When an O atom occupying a Cl lattice site in Cs$_2$LiInCl$_6$ [Fm-3m] (16.7% O) is calculated with PBEsol, the average of the 2 shortest interatomic distances from the doping site is 2.002 Å and the per-atom volume change ΔV/V$_0$ is -5.405 %. When a Mg atom occupying an Ag lattice site (site 1 of 2) in Ag$_2$O [Cmme] (under +1.6% of biaxial strain in the (110) plane, 1 in 16) is calculated with PBEsol, the average of the 2 shortest interatomic distances from the doping site is 1.883 Å and the per-atom volume change ΔV/V$_0$ is -3.724 %. When an As substitutional in trigonal Te (1 in 27) is calculated with PBE+D3(BJ), the average of the 2 shortest interatomic distances from the doping site is 2.710 Å. When a N atom occupying an O lattice site in α-quartz GeO$_2$ [P3$_2$21] (16.7% N) is calculated with PBEsol (remark: doubtful), the average of the 2 shortest interatomic distances from the doping site is 1.851 Å and the per-atom volume change ΔV/V$_0$ is -0.259 %. When a Ga atom occupying a Si lattice site in CrB-type CaSi (25% Ga) is calculated with PBEsol (remark: doubtful), the average of the 2 shortest interatomic distances from the doping site is 2.507 Å. When Cl substituting for O in double perovskite Ba2ScNbO6 [Fm-3m] (16.7% Cl) is calculated with PBEsol, the average of the 2 shortest interatomic distances from the doping site is 2.488 Å and the per-atom volume change ΔV/V$_0$ is 10.73 %. When an Al atom occupying a Hg lattice site in cinnabar (HgS) [P3$_2$21] (16.7% Al) is calculated with r2SCAN+D3(BJ), the average of the 2 shortest interatomic distances from the doping site is 2.498 Å. We ran LDA on a F atom occupying an O lattice site (next to 2 Si) in TiSi$_2$O$_6$ [C222] (4.17% F) and found that its average of the 2 shortest interatomic distances from the doping site is 1.752 Å and its per-atom volume change ΔV/V$_0$ is -10.36 %. We ran PBE on P substituting for Se in trigonal Se [P3121] (1 in 27) and found that its average of the 2 shortest interatomic distances from the doping site is 2.349 Å. We ran PBEsol on N substituting for O (site 2 of 3) in BaSrHf2O6 [Cmmm] (16.7% N) (remark: doubtful) and found that its average of the 2 shortest interatomic distances from the doping site is 2.142 Å. We ran PBE on a vanadium atom occupying a Hg lattice site in cinnabar HgTe (1 in 12) and found that its average of the 2 shortest interatomic distances from the doping site is 2.773 Å.